Computed values

Mo-Cr compound Mo3Cr13 (Amm2)
functional: DFT-r2SCAN
degree of elongation of the equilibrium particle shape: 1.03
flatness of the Wulff construction: 1.01
weighted surface energy of the Wulff shape: 2.69 J m⁻²
formation energy of a 5 nm nanoparticle: 0.367 eV per atom
sphericity (Wulff construction): 0.96